DFT results

r2SCAN+rVV10 predicts that Rb2YInCl6 (P21/c) has a hole mass (along b) of 1.6 m_e, a hole mass (at 11° from the normal to the ab plane) of 1.6 m_e and a hole mass (at 11° from a) of 1.7 m_e.

r2SCAN+U predicts that NaFeF4 (P21/c) has a largest spin moment within a sphere of 4.02 μB, a mean spin splitting in the top 1 eV of filled states of 0.011 eV, a mean spin splitting in the bottom 1 eV of empty states of 0.002 eV and a best other order less best altermagnet of 0.0 meV per magnetic atom.

r²SCAN predicts that SrCoIrB2 (I-4m2) has a colour CIELAB (L*) of 70, a colour CIELAB (a*) of 0.00, a colour CIELAB (b*) of 14 and a colour CIELAB (C*) of 14.

r2SCAN+rVV10 gives Fr2NiPo2 (Immm) a hole mass (along b) of 0.84 m_e, a hole mass (along a) of 1.9 m_e and a hole mass (along c) of 3.3 m_e.

HSE06 gives CsRb(SeH)2 (Pm) a calculated band gap of 3.63 eV.

r²SCAN gives La2Pd2Ag (P4/mbm) an elastic constant (C11) of 88.3 GPa, an elastic constant (C12) of 64.8 GPa, an elastic constant (C13) of 59.7 GPa, an elastic constant (C33) of 112 GPa, an elastic constant (C44) of 24.7 GPa and an elastic constant (C66) of 23.5 GPa.

r2SCAN+rVV10 predicts that Ge2Se3 (R-3m) has an electrons per atom (filled shells, Ge 4s) of 1.6, a band centre from the Fermi level (filled shells, Ge 4s) of -8.24 eV, an electrons per atom (filled shells, Ge 4p) of 2.2, an electrons per atom (filled shells, Se 4p) of 4.3 and a band centre from the Fermi level (filled shells, Se 4p) of -3.43 eV.

r²SCAN predicts that Sc3Rh5 (Cmmm) has a states at the Fermi level of 0.75 per eV per atom.

r²SCAN gives β-Ta (P-421m) (remark: metallic, and in good metals electrons carry most of the heat) an electronic thermal conductivity by Wiedemann Franz at 300 K of 3.7 W/(m K), a bulk over shear modulus of 3.12, a longitudinal sound speed of 4.23 km/s, a transverse sound speed of 2.00 km/s, a mean sound speed of 2.26 km/s, a Debye temperature of 254 K and a minimum lattice thermal conductivity of 0.66 W/(m K). Experiment gives Ta (Im-3m) a transverse speed of sound of 2.03 km/s. Experiment gives Ta (bcc, Im-3m) a longitudinal speed of sound of 4100 m/s and a Debye temperature of 245 K (298 K).

r2SCAN+rVV10 gives Ca2NiRh (R3m) a unscreened plasma energy of free electrons of 3.14 eV, a least unscreened plasma energy over polarisations of 2.94 eV, a lowest plasmon of 9.47 eV, a sunlight absorbed by an opaque piece of 49 %, a daylight through a 10 nm film of 30 % and a width of hyperbolic range of 0.00 eV.

r²SCAN predicts that Ba2ZnPtO6 (Fm-3m) has a volume of 13.3 Å³/atom.

r²SCAN gives BaAlIO6 (P312) a volume of 14.4 Å³/atom.

r²SCAN predicts that Ba2SrAu6 (P6/mmm) has a formation energy of -0.80 eV/atom.

r2SCAN+rVV10 shifted to the HSE06 gap predicts that Cs2CeAg2Se4 (C2/m) has a calculated onset above band gap of 0.32 eV, an onset of direct absorption at 10 per μm of 2.03 eV, a direct absorption at 589 nm of 15 per μm and an efficiency of an ideal solar cell 0.5 μm thick by direct absorption of 20.4 %.

r²SCAN gives V2Mn3CoSi2 (R3m) a nearest neighbours (V–Mn) of 2.36 Å, a nearest neighbours (Mn–Si) of 2.40 Å and a nearest neighbours (Co–Si) of 2.43 Å.

r2SCAN+rVV10 predicts that KPaS2 (R-3m) has a field gradient Vzz (K) of -1.88 ×10²¹ V/m², a field gradient's asymmetry (K) of 0.04, a quadrupole coupling size (K) of 2.74 MHz, a highest NQR line (K) of 1.37 MHz, a field gradient Vzz (S) of 0.30 ×10²¹ V/m² and a field gradient's asymmetry (S) of 0.89.

r²SCAN gives Ca2YMgS4 (P2/m) an elastic constant (C46) of 14.0 GPa.

r2SCAN+U gives Sr2FeNpO6 (P21/c) a nearest neighbours (Fe–O) of 2.04 Å, a nearest neighbours (Np–O) of 2.05 Å and a nearest neighbours (Sr–O) of 2.53 Å.

r²SCAN gives ZrRhSn (P-62c) (remark: metallic, and in good metals electrons carry most of the heat) a bulk over shear modulus of 2.27, a longitudinal sound speed of 5.19 km/s, a transverse sound speed of 2.73 km/s, a mean sound speed of 3.05 km/s, a Debye temperature of 341 K and a minimum lattice thermal conductivity of 0.83 W/(m K).

r2SCAN+U predicts that CdFeF5 (C2/c) has a calculated least direct gap of 3.27 eV.

r²SCAN gives half-Heusler MgCuBi (F-43m) a plasma frequency of 3.37 eV, a rms Fermi velocity of 7.89 ×10⁵ m/s and a resistivity times mean free path of 35.0 ×10⁻¹⁶ Ω m².

r2SCAN+rVV10 shifted to the HSE06 gap predicts that Rb3TcCl7 (Cm) has a refractive index at long wavelengths of 1.78, an electronic permittivity of 3.17, a refractive index at 589 nm of 1.84, a birefringence at long wavelengths of 0.020, a birefringence at 589 nm of 0.029 and a Abbe number of 15.

r2SCAN+rVV10 predicts that Y3InTe (P21/m) has an absorption of a small sphere in water (400 to 700 nm) of 21 μm²/μm³ and an absorption of a small sphere in water (700 to 1350 nm) of 7.5 μm²/μm³.

r2SCAN+rVV10 predicts that RbBiAuCl6 (C2) has an electron density of states mass of 7.8 m_e, an effective density of conduction states at 300 K of 5.5e+20 per cm³, a distance to the next conduction band of its spin of 2.47 eV, a hole mass of 20 m_e, a hole density of states mass of 13 m_e and an effective density of valence states at 300 K of 1.1e+21 per cm³.

r²SCAN gives La6Ni2Ir (P21/c) a mean Bader charge (La) of 0.88 e, a mean Bader charge (Ni) of -1.63 e and a mean Bader charge (Ir) of -1.98 e.

r²SCAN gives Sc5CS4 (I4/mmm) a formation energy of -1.85 eV/atom.

r2SCAN shifted to the HSE06 gap gives BaAg6F12 (R-3m) an onset of direct absorption at 10 per μm of 0.58 eV and an efficiency of an ideal solar cell 0.5 μm thick by direct absorption of 14.9 %.

r2SCAN+U predicts that KNiFeF6 (P312) has a net magnetic moment of 0.33 μB/atom.

r²SCAN predicts that Sr3AgGa2 (Cmmm) (remark: metallic, and in good metals electrons carry most of the heat) has a bulk over shear modulus of 1.99, a longitudinal sound speed of 3.36 km/s, a transverse sound speed of 1.84 km/s, a mean sound speed of 2.06 km/s, a Debye temperature of 198 K and a minimum lattice thermal conductivity of 0.41 W/(m K).

r²SCAN predicts that C6H6ClNO2 (P21/m) has a r2SCAN gap without the coupling of 2.75 eV.

r²SCAN predicts that K3LiSi4 (Pnma) has an elastic constant (C44) of 4.3 GPa, an elastic constant (C55) of 9.9 GPa and an elastic constant (C66) of 6.1 GPa.

r²SCAN predicts that Pd3Cu2Zn (P4/mmm) has a permittivity at 633 nm (ε1) of -9.1 and a permittivity at 633 nm (ε2) of 19.